[LAK on r²SCAN geometries] amorphous InGaZnO4 of low density (5.53 g/cm³), O atom (bonded to 1 Ga and 2 Zn at 1.81 to 1.93 Å), defect-free, quenched sample 8 (remark: such values missed their lab check; a learned potential made the glass): ¹⁷O quadrupole coupling C_Q (eQV_zz/h) = 4.00 MHz